Simulation summary

* a-HfO2 (6.7 OH/nm²), GaCl3 adsorbed on a full inhibitor layer of aniline (bound by aniline + OH* → C6H6N* + H2O; 4.2 per nm²), in-plane cell area 1.19 nm²: rev-vdW-DF2//r2SCAN+rVV10 (remark: not checked against measurements; one patch of a glass that a learned potential made) adsorption energy of the intact molecule, negative when bound -0.96 eV
* clean TiN(100), trihydrido(trimethylamine)aluminium adsorbed, in-plane cell area 1.16 nm²: optB88-vdW//r2SCAN+rVV10 (remark: not checked against measurements; its electronic state is in doubt) adsorption energy of the intact molecule, negative when bound -1.94 eV